SevenNet-l3i5 (machine-learned potential) run on InAl3N4 (space group P3m1), Zn substituting for In, 1 in 4 finished: substitutional energy = 0.18 eV
LDA run on MoReS4 (space group Pm), two-dimensional structure, 2 layers finished: vacuum work function = 4.69 eV
r²SCAN run on Hf3As2S3 (space group P-62m) (remark: doubtful: the cell is unstable against strain in DFT) finished: GH = 24.70 GPa, aggregate Young's modulus Y (VRH) = 68.60 GPa, elastic constant C11 = 235.2 GPa, elastic constant C12 = 103.6 GPa, elastic constant C13 = 38.93 GPa, elastic constant C33 = 143.3 GPa
MACE-MPA-0+D3(BJ) (machine-learned potential) run on ordered Sc3Ta0.5Nb0.5O7 (space group C2) finished: formation energy per atom = -3.43 eV atom⁻¹